First-principles data

At the r²SCAN level, a Ga atom (bonded to 5 O; 3.35 Å from the defect) at an O vacancy holding one H (charge +1; as H on metal; the missing O was bonded to 3 Ga; nearest metals Ga at 1.7 Å, Ga at 2.0 Å, Ga at 2.0 Å, Ga at 2.9 Å and Ga at 3.1 Å) in Ga2O3 in the amorphous phase (remark: such values missed their lab check; a learned potential made the glass) shows a NQCC C_Q for Ga-71 of 21.1 MHz and a quadrupole asymmetry parameter η of 0.45.
At the LAK on r2SCAN geometries level, a Ga atom (with a share of the trapped electrons; neighbours O at 1.84, 1.84 and 1.95 Å; nearest metal In at 2.68 Å; 1.63 Å from the defect) at an O vacancy (charge 0; the missing O was bonded to 1 In and 2 Ga; nearest metals In at 1.6 Å, Ga at 1.6 Å, Ga at 2.5 Å, Ga at 3.3 Å and Ga at 3.6 Å) in a-InGaZnO4 (low density, 4.75 g/cc) (remark: such values missed their lab check; a learned potential made the glass; includes a lasting rearrangement of the glass) shows a NQCC C_Q for Ga-71 of 16.4 MHz and a quadrupole asymmetry parameter η of 0.20.